With DFT-PBEsol, we obtain for CoNi5S8 (space group F-43m) (+0.8% uniaxial strain along [110]) a DOS within ~0.4 eV of E<sub>F</sub> of 0.578 states/eV per atom, a strain energy of 0.373 meV atom⁻¹ and a uniaxial stress σ (positive in tension) of 1.105 GPa.
Calculations on SrCrO<sub>2</sub> (strontium chromium oxide) (space group P4/mmm) (+2% biaxial (100) strain at constant perpendicular cell length) with vdW-DF2 yield a max. atomic spin moment m<sub>s</sub> of 3.172 Bohr magnetons.
With DFT (r2SCAN), we obtain for rhombohedral FeTlO3 (space group R-3) (+0.75% shear strain between [1-100] and [11-20]) a ⟨d<sub>NN</sub>⟩ of 1.955 angstrom, a minimum first-shell distance around Fe of 1.842 angstrom and a first-shell Fe bond distance (max.) of 1.849 angstrom.
Calculations on GaAl4N5 (space group I4/m) with hybrid DFT (HSE06) (remark: doubtful) yield an effective mass of electrons of 0.42 m₀.
Calculations on Ti<sub>4</sub>CrN<sub>5</sub> (titanium chromium nitride) (space group I4/mmm) with MACE-MPA-0 (machine-learned potential) yield an elastic tensor component C<sub>44</sub> of 104.0 GPa, a Poisson's ratio ν<sub>H</sub> in the Hill approximation of 0.259, a longitudinal wave speed c<sub>L</sub> in a polycrystal of 8.771 km s⁻¹, an isotropic aggregate V<sub>S</sub> of 5.005 km s⁻¹ and a θ<sub>D</sub> from the mean sound velocity of 785.0 K.
Calculations on Al<sub>2</sub>ZnSnN<sub>4</sub> (aluminum zinc tin nitride) (space group Pm) with DFT-PBEsol yield an average distance from the Al site to its 4 nearest neighbors of 1.931 angstrom.
Calculations on BaGa<sub>4</sub>O<sub>7</sub> (barium gallium oxide) (space group Pmn2<sub>1</sub>) with DFT (LDA) yield a calculated E<sub>gap</sub> of 2.91 eV.
With SOGGA, we obtain for K<sub>2</sub>NaUBr<sub>6</sub> (potassium sodium uranium bromide) (space group Fm-3m) (remark: doubtful: it includes the strain energy of another functional's geometry) a ΔE<sub>f</sub> of -1.47 eV atom⁻¹.